Crystal, Symmetry, System, Method, Isotropic ¹⁷O hyperfine coupling a [MHz], Axial ¹⁷O hyperfine coupling b (A∥ = a + 2b) [MHz], Quadrupole coupling eQVzz/h of ¹⁷O [MHz], Net spin on the atom (in its Voronoi cell) [electrons]
alpha-quartz SiO2, P3221, "C on O's site next to Ga on Si's site, charge -1, spin 1, about C1 symmetry, nucleus: O with 2 Si at 1.61 to 1.62 Å, 3.1 Å from the atom with the most spin", PBEsol on HSE06 geometries, -2.70, -1.48, -5.27, 0.023